crystal; symmetry; system; theory; computed band gap [eV]
SrPtGa(11-20) surface; P-6m2; 8.6 Å thin film; hybrid DFT (HSE06); 0.0
SbS2; C2/m; -; evGW0@PBEsol; 1.3